Calculated properties

| Formula | System | Method | Remark | log10 of the unblocked reaction probability per gas-surface encounter at 300 °C (no blocking by the layer) |
|---|---|---|---|---|
| *(CH3)2NNH2 → *CH3N(CH2)NH2 + *H on CH2CHCHCH2*-precovered Mo(110), 1.8 CH2CHCHCH2* nm⁻² | surface cell area 1.12 nm² | harmonic transition-state theory on rev-vdW-DF2 | this method missed its lab check on clean surfaces' barriers; any barrier to entering the layer is left out; may be too fast, as any rise to the separated fragments isn't counted | 0.0 |